Simulation summary

hexagonal NTi3 [P6322] by MACE-MPA-0 (machine-learned potential) -> bulk modulus 137 GPa
orthorhombic P4TaV2W [Fmm2] by DFT (PBEsol) -> bulk modulus 210 GPa
orthorhombic PbSi3 [Fmm2] by r2SCAN meta-GGA -> bulk modulus 63 GPa
rhombohedral Ga3Ge4InO14 [R-3m] by DFT (PBEsol) -> bulk modulus 217 GPa
orthorhombic AsBePSn [I212121] by r2SCAN meta-GGA -> bulk modulus 74 GPa
Co2NiSn4 [R-3m] by MACE-MPA-0 (machine-learned potential) -> bulk modulus 100 GPa
Ba3Ca2As4 [C2/m] by PET-MAD-S 1.6 (machine-learned potential) -> bulk modulus 34 GPa
tetragonal Al2Ni3PdTi2 [P-4m2] by DFT (PBEsol) -> bulk modulus 179 GPa
rhombohedral InS2Sc [R-3m] by HSE06 hybrid DFT -> bulk modulus 52 GPa
tetragonal Ca4GaInIr2N2 [I4/mmm] by HSE06 hybrid DFT -> bulk modulus 82 GPa
rhombohedral Al2As3Ga [R3] by DFT (PBEsol) -> bulk modulus 71 GPa
HfTi4VN6 [P3m1] by DFT (PBEsol) -> bulk modulus 299 GPa
orthorhombic BaGa2In2SrZn4 [Amm2] by PET-OMat-S (machine-learned potential) -> bulk modulus 43 GPa
hexagonal CaCo3GeSn [P-6m2] by HSE06 hybrid DFT -> bulk modulus 121 GPa
cubic FeGeRuTi [F-43m] by WC -> bulk modulus 239 GPa
monoclinic As3Ba2BiFe2Rh2 [C2] by MACE-MPA-0 (machine-learned potential) (remark: doubtful: it relaxed to a cell whose proportions differ from the given one's by over 8%) -> bulk modulus 58 GPa